Formula, System, Method, Remark, Principal ¹¹B hyperfine value (smallest in size) [MHz], Principal ¹¹B hyperfine value (middle in size) [MHz], Principal ¹¹B hyperfine value (largest in size) [MHz], Core-polarization part of the isotropic ¹¹B hyperfine coupling [MHz]
hexagonal boron nitride, "Be-on-B substitution next to a C-on-N substitution, at the measured lattice, charge +1, spin 1/2, about Cs symmetry, nucleus: B with 2 N at 1.43 to 1.44 Å and 1 C at 1.53 Å, 2.94 Å from the atom with the most spin, mean of 2 alike", HSE, in a test radical the isotropic part was over 25% off the all-electron value, 7.18, 10.3, 12.9, -1.22